First-principles data

Task: estimate the DFT (PBE) result for a (100)-oriented surface of orthorhombic GeN2Zn (10.9 Å slab).
Answer: computed smallest direct gap 1.153 eV
Measurements on bulk GeN2Zn (orthorhombic, Pna21) find a band gap of 3.3 eV.

Task: estimate the GLLB-SC result for a (110)-oriented surface of galena (PbS) (8.3 Å slab).
Answer: computed band gap 2.67 eV
Experiment gives bulk PbS (Fm-3m) a band gap of 0.41 eV (bulk).

Q: What does DFT-LDA give for tetragonal GeHf2O8Si [I-4m2, No. 119]?
A: The computed band gap is 4.78 eV.

Q: What does DFT (PBE) give for a (101)-oriented surface of defect stannite In2Se4Zn [I-42m, No. 121] (15.7 Å slab)?
A: The mean distance to the nearest neighbour is 2.514 Å, the distance between the film's outermost nuclei is 14.65 Å and the shortest distance between two atoms is 2.415 Å.

Q: What does DFT-LDA give for rhombohedral CrF3 [R-3c, No. 167] (remark: doubtful: it includes the strain energy of another functional's geometry)?
A: The energy of formation is -2.73 eV/atom.
Measurements on it find a formation enthalpy of -1159 kJ/mol (hexagonal, 298 K).

Task: estimate the DFT (PBEsol) result for tetragonal BiBrO4Sc2 [P4/mmm, No. 123].
Answer: energy of formation -2.47 eV/atom

Q: What does SevenNet-0+D3(BJ) (machine-learned potential) give for orthorhombic AsNbO5 [Pnma, No. 62]?
A: The highest zone-centre vibration of the computed cell is 1021 cm⁻¹.

Task: estimate the DFT (PBE) result for the (100) surface of TaTiSi2 [Cmmm] (7.1 Å film).
Answer: work function 4.08 eV

Q: What does DFT-LDA give for a (110)-oriented surface of zinc-blende CdS [F-43m, No. 216] (10.3 Å slab) (remark: doubtful: it includes the strain energy of another functional's geometry)?
A: The surface energy is 0.53 J/m2.

Q: What does DFT (PBE) give for phosphorus incorporated on the germanium sublattice (P(Ge)) (next to 4 Sn) in trigonal Ge2SiSn3 [P3m1, No. 156] (P doping level: 25%)?
A: The density of states within about 0.4 eV of the Fermi level is 0.188 states/eV per atom.

Task: estimate the r2SCAN meta-GGA result for a (11-20)-oriented surface of trigonal TaTi2W3 [P3m1, No. 156] (4.5 Å slab).
Answer: density of states within about 0.2 eV of the Fermi level 1.404 states/eV per atom

Task: estimate the BLYP+D3 result for SrInAs [P3m1].
Answer: elastic constant C13 26.33 GPa, elastic constant C33 51.17 GPa and elastic constant C44 26.48 GPa

Q: What does HSE06 hybrid DFT give for a sheet of WMoSe3S (remark: doubtful)?
A: The electron affinity is 3.58 eV.

Q: What does rev-vdW-DF2 give for a neutral silicon-on-carbon antisite (Si(C)) in trigonal CGeSi2 [P3m1, No. 156] (supercell size: 36 atoms)?
A: The density of states within about 0.4 eV of the Fermi level is 0.198 states/eV per atom.

Task: estimate the PET-OMat-S (machine-learned potential) result for TaNbC [P3m1].
Answer: elastic constant C44 77.25 GPa and Poisson's ratio (Hill average) 0.301

Q: What does DFT (PBEsol) give for a (001)-oriented surface of cubic MnS [Fm-3m, No. 225] (7.4 Å slab) (remark: not the ground state)?
A: The mean distance to the nearest neighbour is 2.473 Å, the distance between the film's outermost nuclei is 5.343 Å and the shortest distance between two atoms is 2.466 Å.

Task: estimate the PW91 result for a (100)-oriented surface of tetragonal CsRbSe [P4/nmm, No. 129] (8.6 Å slab).
Answer: ionization energy 2.73 eV

Q: What does MACE-MPA-0 (machine-learned potential) give for Si2CSn [Pmn21]?
A: The energy of formation is 0.36 eV/atom.

Task: estimate the WC result for hexagonal CSi [P63/mmc, No. 194].
Answer: density of states within about 0.2 eV of the Fermi level 0.115 states/eV per atom

Task: estimate the DFT-LDA result for a (100)-oriented surface of orthorhombic La3Pb7 [Cmmm, No. 65] (9.5 Å slab).
Answer: surface energy 0.83 J/m2

Task: estimate the DFT (PBE) result for a slab cut parallel to the (111) plane of Pt3Sc (approximately 9 Å thick, with Zn on the outermost Sc sites).
Answer: mean distance to the nearest neighbour 2.774 Å, height between the outermost atoms 6.891 Å and distance from a replaced site to the nearest atom of the rest of the film 2.825 Å

Task: estimate the SCAN result for iron incorporated on the ruthenium sublattice (Fe(Ru)) in tetragonal LaRuSi [P4/nmm, No. 129] (sublattice concentration 1/8) (remark: doubtful: it includes the strain energy of another functional's geometry).
Answer: substitution energy 1.21 eV

Q: What does GLLB-SC give for the (110) surface of rock-salt LiCl [Fm-3m] (14.6 Å film)?
A: The computed smallest direct gap is 10.07 eV.
Experiment gives bulk LiCl (NaCl structure, Fm-3m) a band gap of 9.4 eV.

Q: What does SevenNet-l3i5 (machine-learned potential) give for a neutral Ca vacancy in C15 CaPd2 [Fd-3m] (24-atom cell, Pd-rich)?
A: The defect formation energy is 0.09 eV.

Task: estimate the MACE-MPA-0+D3(BJ) (machine-learned potential) result for germanium incorporated on the gallium sublattice (Ge(Ga)) in rhombohedral AlAs4GaIn2 [R3m, No. 160] (sublattice concentration 1/4).
Answer: substitution energy 1.14 eV

Task: estimate the DFT (PBE) result for a neutral silicon-on-carbon antisite (Si(C)) (4-fold site) in hexagonal C2SiTa [P63mc, No. 186] (32-atom supercell, referenced to the pure elements) (remark: doubtful: it includes the strain energy of another functional's geometry).
Answer: defect formation energy 3.16 eV

Q: What does DFT (PBEsol) give for arsenic incorporated on the silicon sublattice (As(Si)) (site 5 of 7) in monoclinic GeSi7Ta2W2 [Cm, No. 8] (As doping level: 3.57%)?
A: The density of states within about 0.4 eV of the Fermi level is 0.240 states/eV per atom.

Q: What does DFT (PBEsol) give for rock-salt HfN [Fm-3m]?
A: The energy of formation is -1.88 eV/atom.
In experiments on it, the formation enthalpy is -88.24 kcal/mol, or -1.913 eV/atom (cubic).

Q: What does r2SCAN meta-GGA give for IrSn2 [Fm-3m]?
A: The density of states within about 0.2 eV of the Fermi level is 0.397 states/eV per atom and the mean Fermi velocity is 8.204 10⁵ m/s.

Q: What does DFT (PBEsol) give for Ga6P3SbAs2 [Pm]?
A: The energy of formation is -0.30 eV/atom.

Task: estimate the r2SCAN meta-GGA result for YInSc3N5 [Cm] (remark: doubtful: it includes the strain energy of another functional's geometry).
Answer: energy of mixing from Y2Sc3N5 and In2Sc3N5 in the C2/m structure -2.485 meV/atom

Task: estimate the PET-OMat-S+D3(BJ) (machine-learned potential) result for monoclinic MgN6Si3Zn2 [Cm, No. 8].
Answer: bulk modulus 167 GPa